Calculated properties

According to HSE06, F7NbOSe (Pnma) has a calculated least direct gap of 6.36 eV and a calculated band gap with spin-orbit coupling of 6.34 eV.
At the r2SCAN level, the neutral point defect V(N) in Mn4N3 (I4/mmm) shows a change of the net moment by a vacancy of -1.52 μB.
At the vdW-DF-cx level, Pd3S4 (R-3m) shows a volume of 16.9 Å³ per atom.
According to r2SCAN, the neutral point defect V(Ca) in Ca2CdPd2 (Immm) (under calcium-rich conditions) has a formation energy of 2.43 eV.
At the r2SCAN+rVV10 level, the (11-20) surface of CdIBr (R3m) shows a surface energy of 0.26 J/m².
According to RPBE, AgZn4(110) surface (Immm) (remark: relaxed again to a volume 10% larger than its try's) has an adsorption energy of O by RPBE of 0.41 eV, an adsorption energy of CO by RPBE of -0.01 eV and an adsorption energy of O less that of CO by RPBE of 0.42 eV.
At the HSE06 level, AlCa10O50Si10TaTi8 (P-1) shows a calculated band gap of 4.54 eV.
According to the study of a defect (r2SCAN+rVV10, against HSE06's band edges), the point defect Cr(Cu) in Cu3Ga3Se2Te4 (C2) has a defect's formation energy in mid-gap, under the growth that favours it of 1.22 eV.